First-principles data

Task: estimate the r2SCAN result for Ga$_{2}$Si$_{2}$O$_{7}$ (P2$_{1}$/c, #14).
Answer: shear modulus G 71 GPa and elastic modulus (E) 181 GPa

Q: What does r2SCAN give for InZnAg$_{3}$ (P2$_{1}$3, #198)?
A: The shear modulus G is 17 GPa and the elastic modulus (E) is 48 GPa.

Task: estimate the r2SCAN result for NiYSi$_{3}$ (Cmmm, #65).
Answer: shear modulus G 93.5 GPa and elastic modulus (E) 226 GPa

Q: What does r2SCAN+rVV10 give for Al$_{2}$Ca$_{2}$S$_{5}$ (P$\bar{3}$m1, #164)?
A: The shear modulus G is 24 GPa and the elastic modulus (E) is 61 GPa.

Q: What does r2SCAN+U give for MnGeO$_{4}$ (I4$_{1}$md, #109)?
A: The shear modulus G is 141 GPa and the elastic modulus (E) is 356 GPa.

Q: What does r2SCAN+U give for Cr$_{3}$NaO$_{8}$ (C2/m, #12)?
A: The shear modulus G is 31 GPa and the elastic modulus (E) is 75 GPa.

Task: estimate the r2SCAN result for Zr4GaC2 (Cmcm).
Answer: shear modulus G 102.7 GPa and elastic modulus (E) 254 GPa

Q: What does r2SCAN give for Ta2CuGa3 (P63/mmc)?
A: The shear modulus G is 111 GPa and the elastic modulus (E) is 276 GPa.

Task: estimate the r2SCAN result for GaY$_{2}$Se (Cmcm, #63).
Answer: shear modulus G 51 GPa and elastic modulus (E) 126 GPa

Task: estimate the r2SCAN result for Ba$_{3}$SbBO$_{3}$ (P6$_{3}$/mmc, #194).
Answer: shear modulus G 28 GPa and elastic modulus (E) 71 GPa

Task: estimate the r2SCAN result for Bi$_{2}$La$_{5}$O$_{12}$ (C2/m, #12).
Answer: shear modulus G 47 GPa and elastic modulus (E) 124 GPa

Q: What does r2SCAN+rVV10 give for LaAgZnAs2 (P2/m)?
A: The shear modulus G is 28 GPa and the elastic modulus (E) is 76 GPa.

Q: What does r2SCAN+U give for TaMnO$_{4}$ (P$\bar{1}$, #2)?
A: The shear modulus G is 81 GPa and the elastic modulus (E) is 211 GPa.

Q: What does r2SCAN give for ZnPtBa$_{2}$ (R3m, #160)?
A: The shear modulus G is 7 GPa and the elastic modulus (E) is 18 GPa.

Task: estimate the r2SCAN+rVV10 result for Ti4As3 (I-43d).
Answer: shear modulus G 80 GPa and elastic modulus (E) 203 GPa

Task: estimate the r2SCAN+rVV10 result for In$_{2}$BiTe$_{3}$ (Immm, #71).
Answer: shear modulus G 19 GPa and elastic modulus (E) 49 GPa